Calculated properties

We ran r2SCAN+rVV10 with HSE06 band edges on Pm-3m K3OI(100) on Fd-3m Si(110), fit 2 and found that its ΔEv (K3OI relative to Si) is -0.871 eV and its ΔEc (K3OI relative to Si) is 0.368 eV.

When the tungsten trioxide (001)/silicon (110) heterointerface, lattice match 2 is calculated with r2SCAN+rVV10 with HSE06 band edges, the ΔEv (WO3 relative to Si) is -2.14 eV and the ΔEc (WO3 relative to Si) is -1.59 eV.

When R-3c CaCO3(10-11) on P63/mmc CuAlO2(11-20) is calculated with r2SCAN+rVV10 with HSE06 band edges, the ΔEv (CaCO3 relative to CuAlO2) is -2.66 eV and the ΔEc (CaCO3 relative to CuAlO2) is 0.973 eV.

When the tantalum pentoxide (100)/CuBSe2 (103) heterointerface is calculated with r2SCAN+rVV10 with HSE06 band edges, the ΔEv (Ta2O5 relative to CuBSe2) is -3.42 eV and the ΔEc (Ta2O5 relative to CuBSe2) is -1.08 eV.

We ran r2SCAN+rVV10 with HSE06 band edges on the lithium hexafluorozirconate (10-10)/trigonal silica (10-11) heterointerface, lattice match 2 and found that its ΔEv (Li2ZrF6 relative to SiO2) is -1.11 eV and its ΔEc (Li2ZrF6 relative to SiO2) is 0.0134 eV.

We ran r2SCAN+rVV10 with HSE06 band edges on I222 Ag2BaSnSe4(100) on P-4m2 Si3Ge(112) [diamond structure (110)] and found that its ΔEv (Ag2BaSnSe4 relative to Si3Ge) is 0.165 eV and its ΔEc (Ag2BaSnSe4 relative to Si3Ge) is 0.213 eV.

We ran r2SCAN+rVV10 with HSE06 band edges on the thallium indium diselenide (100)/strontium molybdate (101) heterointerface and found that its ΔEv (TlInSe2 relative to SrMoO4) is 1.98 eV and its ΔEc (TlInSe2 relative to SrMoO4) is -2.25 eV.

We ran r2SCAN+rVV10 with HSE06 band edges on Pm-3m RbHgF3(110) on Pm-3m LaAlO3(110) and found that its ΔEv (RbHgF3 relative to LaAlO3) is -0.898 eV and its ΔEc (RbHgF3 relative to LaAlO3) is -3.54 eV.

When P4/nmm SrHCl(001) on P42/mnm TiO2(100) is calculated with r2SCAN+rVV10 with HSE06 band edges, the ΔEv (SrHCl relative to TiO2) is 1.54 eV and the ΔEc (SrHCl relative to TiO2) is 3.20 eV.

We ran r2SCAN+rVV10 with HSE06 band edges on the SrMg2N2 (0001)/germanium (111) heterointerface and found that its ΔEv (SrMg2N2 relative to Ge) is -1.12 eV and its ΔEc (SrMg2N2 relative to Ge) is 1.16 eV.

We ran r2SCAN+rVV10 with HSE06 band edges on the Sr3P4 (010)/titanium dioxide (100) [P4_2/mnm] heterointerface and found that its ΔEv (Sr3P4 relative to TiO2) is 2.68 eV and its ΔEc (Sr3P4 relative to TiO2) is 0.802 eV.

When the SrGeTeO6 (0001)/calcium magnesium nitride (0001) heterointerface is calculated with r2SCAN+rVV10 with HSE06 band edges, the ΔEv (SrGeTeO6 relative to CaMg2N2) is -3.97 eV and the ΔEc (SrGeTeO6 relative to CaMg2N2) is -2.03 eV.

We ran r2SCAN+rVV10 with HSE06 band edges on the In4Sn3O12 (001)/yttrium orthosilicate (11-1) heterointerface and found that its ΔEv (In4Sn3O12 relative to Y2SiO5) is -0.147 eV and its ΔEc (In4Sn3O12 relative to Y2SiO5) is -3.93 eV.

When the Ga2AsP (100) [zincblende (110)]/SrMg2As2 (0001) heterointerface is calculated with r2SCAN+rVV10 with HSE06 band edges, the ΔEv (Ga2AsP relative to SrMg2As2) is 0.262 eV and the ΔEc (Ga2AsP relative to SrMg2As2) is 0.164 eV.

When the beryllium selenide (110)/barium tungstate (101) heterointerface, lattice match 3 is calculated with r2SCAN+rVV10 with HSE06 band edges, the ΔEv (BeSe relative to BaWO4) is 2.52 eV and the ΔEc (BeSe relative to BaWO4) is -0.362 eV.

We ran r2SCAN+rVV10 with HSE06 band edges on Fm-3m CsF(100) on F-43m TmNiSb(110), fit 3 (remark: 4f levels left out) and found that its ΔEv (CsF relative to TmNiSb) is -6.42 eV and its ΔEc (CsF relative to TmNiSb) is 0.541 eV.

We ran r2SCAN+rVV10 with HSE06 band edges on the BaB2Se6 (001)/silicon (110) heterointerface, lattice match 3 and found that its ΔEv (BaB2Se6 relative to Si) is -0.449 eV and its ΔEc (BaB2Se6 relative to Si) is 1.03 eV.

When P63/mmc InSe(0001) on Fm-3m Rb2PbCl6(111) is calculated with r2SCAN+rVV10 with HSE06 band edges, the ΔEv (InSe relative to Rb2PbCl6) is 1.97 eV and the ΔEc (InSe relative to Rb2PbCl6) is 0.815 eV.

When Cmce LaOS(110) on Fm-3m SrO(100) is calculated with r2SCAN+rVV10 with HSE06 band edges, the ΔEv (LaOS relative to SrO) is 1.48 eV and the ΔEc (LaOS relative to SrO) is -0.784 eV.

We ran r2SCAN+rVV10 with HSE06 band edges on the potassium lanthanum sulfide (0001)/molybdenum diselenide (0001) heterointerface and found that its ΔEv (KLaS2 relative to MoSe2) is 0.660 eV and its ΔEc (KLaS2 relative to MoSe2) is 2.70 eV.

We ran r2SCAN+rVV10 with HSE06 band edges on the indium phosphide (110)/lanthanum phosphide (100) heterointerface, lattice match 2 and found that its ΔEv (InP relative to LaP) is -1.08 eV and its ΔEc (InP relative to LaP) is 0.229 eV.

When the cesium tellurium bromide (111)/germanium (111) heterointerface is calculated with r2SCAN+rVV10 with HSE06 band edges, the ΔEv (Cs2TeBr6 relative to Ge) is -1.62 eV and the ΔEc (Cs2TeBr6 relative to Ge) is 0.147 eV.

When the tungsten disulfide (0001)/hexagonal molybdenum ditelluride (0001) heterointerface, lattice match 2 is calculated with r2SCAN+rVV10 with HSE06 band edges, the ΔEv (WS2 relative to MoTe2) is -0.187 eV and the ΔEc (WS2 relative to MoTe2) is 0.109 eV.

When the indium arsenide (110)/Si3Ge (112) [diamond structure (110)] heterointerface is calculated with r2SCAN+rVV10 with HSE06 band edges, the ΔEv (InAs relative to Si3Ge) is -0.537 eV and the ΔEc (InAs relative to Si3Ge) is -1.07 eV.

When the lanthanum borate (101)/tantalum oxynitride (100) heterointerface is calculated with r2SCAN+rVV10 with HSE06 band edges, the ΔEv (LaBO3 relative to TaON) is -0.637 eV and the ΔEc (LaBO3 relative to TaON) is 3.02 eV.

When I-42d CuAlTe2(110) on Pm-3m Ca3SnO(110) is calculated with r2SCAN+rVV10 with HSE06 band edges, the ΔEv (CuAlTe2 relative to Ca3SnO) is -1.79 eV and the ΔEc (CuAlTe2 relative to Ca3SnO) is 0.0778 eV.

When the SrBiO3 (10-1)/strontium chloride (110) heterointerface is calculated with r2SCAN+rVV10 with HSE06 band edges, the ΔEv (SrBiO3 relative to SrCl2) is 2.39 eV and the ΔEc (SrBiO3 relative to SrCl2) is -3.17 eV.

We ran r2SCAN+rVV10 with HSE06 band edges on the gallium(III) selenide (010)/cubic carbon (110) heterointerface, lattice match 2 and found that its ΔEv (Ga2Se3 relative to C) is 0.590 eV and its ΔEc (Ga2Se3 relative to C) is -2.66 eV.

We ran r2SCAN+rVV10 with HSE06 band edges on the copper zinc germanium selenide (001)/AlInN2 (100) [wurtzite (11-20)] heterointerface and found that its ΔEv (Cu2ZnGeSe4 relative to AlInN2) is 0.453 eV and its ΔEc (Cu2ZnGeSe4 relative to AlInN2) is -1.27 eV.

We ran r2SCAN+rVV10 with HSE06 band edges on the barium triselenide (001)/lanthanum zirconate (110) heterointerface and found that its ΔEv (BaSe3 relative to La2Zr2O7) is 1.26 eV and its ΔEc (BaSe3 relative to La2Zr2O7) is -2.43 eV.

When the germanium selenide (100)/gallium selenide (0001) [P6_3/mmc] heterointerface is calculated with r2SCAN+rVV10 with HSE06 band edges, the ΔEv (GeSe relative to GaSe) is 0.596 eV and the ΔEc (GeSe relative to GaSe) is 0.134 eV.

When the IGZO (11-20)/antimony telluride (0001) heterointerface is calculated with r2SCAN+rVV10 with HSE06 band edges, the ΔEv (InGaZnO4 relative to Sb2Te3) is -1.80 eV and the ΔEc (InGaZnO4 relative to Sb2Te3) is 0.976 eV.